With LDA, we obtain for Bi2STeCl2 [P3m1] (uniaxial strain ∥ [0001]: +2%, transverse dimensions constant) a lowest q = 0 optical phonon frequency ν_opt (minus sign if imaginary) of 21.97 cm^-1.
Calculations on CrTiSi3C5 [P3m1] (+1% equibiaxial strain in (0001), other strain components zero) with r2SCAN+rVV10 yield a net magnetic moment μ of 0.20 μ_B/atom.